DFT results

Crystal, Symmetry, Case, Method, Result
tetragonal RbNaF2, P4/mmm, "(1 1 0)-oriented surface, 10.6 Å film", r2SCAN meta-GGA, surface energy per unit area 0.01 J/m^2
Zr2TiSe6, -, "neutral Ti vacancy in a sheet, 36-atom cell, from the pure elements", SevenNet-0 (machine-learned potential), formation energy 4.69 eV